First-principles data

With ωB97M-V/C-PCM//B3LYP-D4, we obtain for the aqueous cleavage of the Ge-O bond of GeH2(GeH3)-OH (a cluster model of germanium) by water (in neat water with 3 additional explicit waters, associative route) (remark: this method missed its lab check) a Gibbs energy of the reactant complex relative to the separated reactants (25 °C) of 15.6 kJ/mol, a Gibbs energy of the intermediate relative to the separated reactants (adduct, 25 °C) of 108.5 kJ/mol and a Gibbs energy of the product complex relative to the separated reactants (25 °C) of 17.3 kJ/mol.
With LAK on r2SCAN geometries, we obtain for the 48 Ga atoms in a-InGaO (In:Ga = 1:2) (non-defective cell, melt-quench realization 4) (remark: such values missed their lab check; a learned potential made the glass) a mean size of the quadrupole coupling C_Q of ⁷¹Ga (over all) of 16.9 MHz, a mean size of the quadrupole coupling C_Q of ⁷¹Ga (over the 26 bonded to 4 O) of 18.5 MHz, a mean size of the quadrupole coupling C_Q of ⁷¹Ga (over the 19 bonded to 5 O) of 15.8 MHz and a mean size of the quadrupole coupling C_Q of ⁷¹Ga (over the 3 bonded to 6 O) of 9.5 MHz.